compound, space group, functional, result
SiAs2Te4, R-3m, r2SCAN+rVV10, mean Bader basin volume (Si) 17.7 Å³; mean Bader basin volume (As) 20.9 Å³; mean Bader basin volume (Te) 32.0 Å³
Ti8C5O3, R-3m, r2SCAN, mean Bader basin volume (Ti) 8.0 Å³; mean Bader basin volume (C) 12.5 Å³; mean Bader basin volume (O) 11.1 Å³
Tl3Sc3TiSe8, R-3m, r2SCAN+rVV10, mean Bader basin volume (Tl) 29.7 Å³; mean Bader basin volume (Sc) 10.7 Å³; mean Bader basin volume (Ti) 10.0 Å³; mean Bader basin volume (Se) 32.1 Å³
SnSb4Te7, P-3m1, r2SCAN+rVV10, mean Bader basin volume (Sn) 25.0 Å³; mean Bader basin volume (Sb) 26.0 Å³; mean Bader basin volume (Te) 37.5 Å³
CuCrSnTe4, Imma, r2SCAN+rVV10, mean Bader basin volume (Cu) 17.4 Å³; mean Bader basin volume (Cr) 12.5 Å³; mean Bader basin volume (Sn) 20.4 Å³; mean Bader basin volume (Te) 35.3 Å³
MnFeRuGe, F-43m, r2SCAN, mean Bader basin volume (Mn) 10.1 Å³; mean Bader basin volume (Fe) 11.4 Å³; mean Bader basin volume (Ru) 16.2 Å³; mean Bader basin volume (Ge) 13.4 Å³
Cs2PuF6, P-3m1, r2SCAN+U, mean Bader basin volume (Cs) 34.5 Å³; mean Bader basin volume (Pu) 16.3 Å³; mean Bader basin volume (F) 16.9 Å³
K2ReF6, P-3m1, r2SCAN, mean Bader basin volume (K) 18.5 Å³; mean Bader basin volume (Re) 11.6 Å³; mean Bader basin volume (F) 14.3 Å³